Computed values

hexagonal Al₃Ga₂IrSc₃ (P6̄2m)
functional: r2SCAN meta-GGA
plasma frequency ω_p: 3.05 eV
Fermi-surface rms average of v_F: 4.33 ×10⁵ m/s
ρ_0λ product: 24.5 ×10⁻¹⁶ Ω m²
ω_p,min: 2.93 eV
max. plasma freq.: 3.26 eV
resistivity–mean free path product along the best axis: 22.2 ×10⁻¹⁶ Ω m²

Lu3U2O10 (C2/m)
functional: r2SCAN+U
E_form: -3.71 eV per atom

hexagonal In₃Ir₂Zr₃ (P6̄2m)
functional: r2SCAN meta-GGA
Zr 4d orbital occupancy per atom: 3.0
centre of gravity of the occupied Zr 4d states with respect to the Fermi energy: -2.70 eV
Ir 5d orbital occupancy per atom: 8.0
centre of gravity of the occupied Ir 5d states with respect to the Fermi energy: -3.20 eV
In 5s orbital occupancy per atom: 1.1
centre of gravity of the occupied In 5s states with respect to the Fermi energy: -6.20 eV

triclinic Pt₇Rh₅ (P1̄)
functional: r2SCAN meta-GGA
mean atomic volume: 14.7 A^3/atom

tetragonal GaCu₂Ca₅ (I4/mcm)
functional: r2SCAN meta-GGA
EFG V_zz (Cu): -2.31 ×10²¹ V/m²
EFG asymmetry parameter η at the Cu site: 0.47
Cu quadrupolar coupling constant C_Q (absolute value): 12.3 MHz
highest Cu NQR frequency: 6.37 MHz
EFG V_zz (Ga): 1.07 ×10²¹ V/m²
EFG asymmetry parameter η at the Ga site: 0.00

Ca2BiGaO6 (P21/c)
functional: r2SCAN meta-GGA
Ga 4p orbital occupancy per atom: 0.7
occupied Ga 4p band center relative to the valence band maximum: -3.13 eV
O 2p orbital occupancy per atom: 5.1
occupied O 2p band center relative to the valence band maximum: -1.47 eV

orthorhombic TaRb₅S₄F₂ (Amm2)
functional: r2SCAN+rVV10
average atomic basin volume of rubidium from Bader analysis: 28.3 Å³
average atomic basin volume of tantalum from Bader analysis: 15.0 Å³
average atomic basin volume of sulfur from Bader analysis: 40.2 Å³
average atomic basin volume of fluorine from Bader analysis: 19.3 Å³

orthorhombic MgSeO₃ (Pnma)
functional: r2SCAN meta-GGA
band gap pressure coefficient: -4.1 meV/GPa
calculated hydrostatic deformation potential of the gap (dE_g/dlnV): 0.31 eV
calculated slope of the minimum direct gap vs. ln(V/V_0): -1.19 eV
bulk modulus B: 75.6 GPa